Calculated properties

Within SCAN, tetragonal LiInSnSb2 (P-4m2) (remark: doubtful: it includes the strain energy of another functional's geometry) is found to have a formation energy of 0.0 eV/atom.
Within r2SCAN+D3(BJ), tetragonal BaSnO2Te (P4/mmm) is found to have a formation energy of -1.3 eV/atom.
Within PBE, Pb3ZrHf2O9 (P-3m1) is found to have a formation energy of -2.5 eV/atom.
When SiC (cubic, beta, F-43m) is measured, the formation enthalpy is -65.3 kJ/mol (298.15 K). Within PBE, hexagonal SiC (P-6m2) is found to have a formation energy of 1.0 eV/atom.
rhombohedral PtSbTe3 (R-3m) was studied in PBEsol (remark: doubtful: it includes the strain energy of another functional's geometry), where its formation energy equals -0.2 eV/atom.
monoclinic Gd2SnGe6 (C2/m) was studied in PBE+U, where its formation energy equals -0.3 eV/atom.
rhombohedral W3Mo3Co7 (R3m) was studied in LAK (remark: doubtful: it includes the strain energy of another functional's geometry), where its formation energy equals 0.2 eV/atom.
hexagonal SrSiN2 (P-6m2) was studied in PBEsol (remark: doubtful: it includes the strain energy of another functional's geometry), where its formation energy equals 1.0 eV/atom.